| Compound | Space group | System | Functional | Result |
|---|---|---|---|---|
| ordered AlSb0.125As0.875 | F-43m | Cd_Al, ordered-alloy host, Wyckoff position 16e, coordinated by 3 As and 1 Sb (mean bond length 2.49 Å) | r2SCAN | Bader charge on Cd for defect charge state q = -1 0.46 e |
| cubic SrTiO3 | Pm-3m | Cd on Ti's site | r2SCAN | Bader charge on Cd for defect charge state q = 0 1.31 e; Bader charge on Cd for defect charge state q = -2 1.33 e |